1. am-SiO2 with a surface OH concentration of 4.1 per nm², F atom (bonded to Si of the surface) of reacted BF3 (split into BF2 (on O) and F (on Si)), coverage 0.69 per nm²: r2SCAN on r2SCAN+rVV10 geometries (remark: one small patch, and a learned potential made the glass; the surface is metastable, as it has a lower form; other products may be lower) Bader charge of F (ground state) -0.85 e, Bader charge of F (with the core hole, counting its charge) -0.03 e, adsorbate's gain of Bader electrons with the core hole (which overstates the charge transfer) 0.18
2. monoclinic hafnium dioxide, fluorine interstitial defect, charge -1, atom: F with 3 Hf at 2.14 to 2.46 Å and 6 O at 2.25 to 2.58 Å, part of the defect: DFT-r2SCAN Bader charge of F (ground state) -0.79 e
3. bare Si(100), with buckled dimers (p(2×2)), F atom (in F3Si; bonded to Si; one of 3 alike) of reacted SiF4 (split into F3Si (on Si) and F (on Si)), coverage 0.85 per nm²: r2SCAN on r2SCAN+rVV10 geometries (remark: other products may be lower) Bader charge of F (ground state) -0.83 e, Bader charge of F (with the core hole, counting its charge) -0.01 e, adsorbate's gain of Bader electrons with the core hole (which overstates the charge transfer) 0.38, range of the initial-state F 1s shifts over the like atoms (highest less lowest) 0.12 eV
4. β-gallia (C2/m, #12), fluorine at the oxygen position neighboring an oxygen vacancy defect, charge +1, on the O site with 3 Ga at 1.84 to 1.94 Å, atom: F with 3 Ga at 2.05 to 2.12 Å and 1 O at 2.62 Å, part of the defect: DFT-r2SCAN Bader charge of F (ground state) -0.80 e